* LiUO2(AsO4)·4H2O in P4/n, no. 85: r2SCAN+rVV10 ΔE_hull 0.0 meV/atom, energy of cohesion 4.42 eV per atom, mass density 3.66 g/cc, E_form (SOC) -1.670 eV per atom